Simulation summary

| Formula | Symmetry | Functional | Result |
|---|---|---|---|
| Cl12Cs3Ge3Sb | R3m, No. 160 | r²SCAN+rVV10 | density ρ 3.07 g/cc; crystal binding energy relative to isolated atoms 3.21 eV/atom |
| Ba2I2O | Ibam, No. 72 | r²SCAN+rVV10 | density ρ 5.10 g/cc; signed distance to the hull of all other phases (positive above) -40 meV atom⁻¹; crystal binding energy relative to isolated atoms 4.55 eV/atom |